Computed values

| Crystal | Symmetry | System | Functional | Remark | Result |
|---|---|---|---|---|---|
| ScInO<sub>3</sub> | P6<sub>3</sub>/mmc, No. 194 | holes | r2SCAN + SOC | - | (S²σ/τ)_max at T = 600 K 76 ×10¹⁰ W/(m K² s); (S²σ/τ)_max at T = 900 K 85 ×10¹⁰ W/(m K² s) |
| P4/mmm TiAl(110) on P-62m TaN(11-20) | - | - | r2SCAN+rVV10 | - | work function difference (TiAl minus TaN) -0.85 eV |
| ZrTi4 | I4/m | - | r2SCAN | - | avg. Bader charge (Zr) -0.32 e; avg. Bader charge (Ti) 0.13 e |
| rhombohedral LaAlO3 | R-3c | N on O's site next to a vacancy of O | r2SCAN | N_O–v_O(+6) may not be converged; N_O–v_O(+5) may not be converged | (+6/+5) charge transition level above the VBM -0.34 eV |
| SrGa<sub>3</sub>(BO<sub>3</sub>)<sub>4</sub> | R32, No. 155 | - | r2SCAN | - | rms displacement of O along c at 298 K 0.094 Å; u<sub>rms</sub> of O perpendicular to c at 298 K 0.079 Å |
| Ag<sub>4</sub>MnCl<sub>7</sub> | P1, No. 1 | - | r2SCAN+U | - | Mn-site V<sub>zz</sub> -1.17 ×10²¹ V/m²; EFG asymmetry parameter η at the Mn site 0.63; absolute value of the nuclear quadrupole coupling constant of manganese 9.35 MHz; frequency of the uppermost Mn NQR line 2.63 MHz |
| NaLa(SO<sub>4</sub>)<sub>2</sub> | P-1, No. 2 | neutral sulfur vacancy, Wyckoff position 2i (0.4, 0.8, 0.82), S-rich limit | r2SCAN | - | defect formation energy 8.59 eV |
| ZrNi2Pt | I-4m2 | - | r2SCAN | - | Pt-site V<sub>zz</sub> 8.70 ×10²¹ V/m²; EFG asymmetry parameter η at the Pt site 0.00 |
| Ba<sub>2</sub>MgB<sub>6</sub>O<sub>12</sub> | R-3, No. 148 | at a temperature of 600 K | r2SCAN | - | lattice thermal conductivity along the a axis 1.9 W/m·K; b-axis lattice thermal conductivity 1.9 W/m·K; κ<sub>lat</sub> (c axis) 1.4 W/m·K |
| anatase TiO2 | I41/amd | interstitial Pd, in the growth that favours it most | r2SCAN with HSE06 band edges | - | formation energy ΔE<sub>f</sub> with the Fermi level at the center of the bandgap 0.53 eV |
| Ca2FePt3Si4 | P-4m2 | - | r2SCAN | - | Fe-site V<sub>zz</sub> 0.96 ×10²¹ V/m² |
| D023 HfAl<sub>3</sub> | I4/mmm, No. 139 | electrons | r2SCAN + SOC | The undoped crystal's own electrons and holes change the coefficient by 10 μV/K or more up to 10²¹ per cm³ at 300 K, up to 10²¹ at 600 K and up to 10²¹ at 900 K, and the second set's often at heavier doping and lower temperature too. Those values, of which some even have their sign reversed, hang on the overlap, and on giving electrons and holes the same relaxation time | Seebeck coefficient at 900 K and a carrier concentration of 1e+18 cm⁻³ -3 uV/K; Seebeck coefficient at 900 K and a carrier concentration of 1e+19 cm⁻³ -3 uV/K; Seebeck coefficient at 900 K and a carrier concentration of 1e+20 cm⁻³ -3 uV/K; Seebeck coefficient at 900 K and a carrier concentration of 1e+21 cm⁻³ -3 uV/K |
| LiInMo3O8 | P3m1 | In on Li's site, in the growth that favours it most | r2SCAN with HSE06 band edges | further charges may be stable | formation energy ΔE<sub>f</sub> with the Fermi level at the center of the bandgap 1.32 eV |
| CsAuI2Cl2 | P21/c | - | r2SCAN+rVV10 | - | Au-site V<sub>zz</sub> 10.1 ×10²¹ V/m²; EFG asymmetry parameter η at the Au site 0.49 |
| UOBr<sub>2</sub> | Cm, No. 8 | - | r2SCAN+rVV10 | - | energy cost of exfoliation per unit area (ΔE<sub>exf</sub>) 14.9 meV/Å²; exfoliation energy E<sub>exf</sub> 49 meV per atom; single-layer ionisation potential 5.82 eV; electron affinity of an isolated layer 5.21 eV; single-layer total magnetization 2 μB per formula unit |
| K<sub>3</sub>HgBr<sub>5</sub> | I4/mcm, No. 140 | - | r2SCAN+rVV10 | - | Hg-site V<sub>zz</sub> -7.60 ×10²¹ V/m²; EFG asymmetry parameter η at the Hg site 0.00; absolute value of the nuclear quadrupole coupling constant of mercury 71.2 MHz; frequency of the uppermost Hg NQR line 35.6 MHz |